HfB2(10-11)/MgO(100) interface | r2SCAN+rVV10 (remark: this method failed a lab check: work of separation) | interfacial work of separation 1.23 J m⁻²